1. TiAl3-type VPt₃, lithium at the platinum position (Li_Pt) (site 2 of 2), 1 of 24 replaced: PBEsol+DMFT largest lasting moment of a d shell in the paramagnet 0.681 μB, largest instantaneous moment of a d shell 1.992 μB
2. orthorhombic ordered Ga₀.₂Al₀.₈P₀.₂Sb₀.₈ (100) surface (Imm2), 8.5 Å slab: PET-MAD-S 1.6 (machine-learned potential) surface energy 0.63 J/m²
3. tetragonal Ag1 As4 Ca2 Pd3 (P4̄m2), gold at the silver position (Au_Ag), 1 of 4 replaced: DFT-PBEsol density of states within about 0.4 eV of the Fermi level 0.349 states/eV per atom
4. rhombohedral Bi1 K1 Li6 O6 (R3̄m), silicon at the bismuth position (Si_Bi), 1 of 4 replaced: mBJ net spin moment of the cell 1 μB, largest spin moment on one atom 0.171 μB